According to GGA-PBEsol, AuRbCsI in F-43m has a static k value of 8.8.
According to r2SCAN meta-GGA, ZnLiFrTeSe in C2221 has a static k value of 9.9.
According to GGA-PBEsol, LaKGe2O6 in Imm2 (remark: doubtful) has a static k value of 31.0.
According to GGA-PBEsol, Pb2ScLiO6 in R3 (remark: doubtful) has a static k value of 18.7.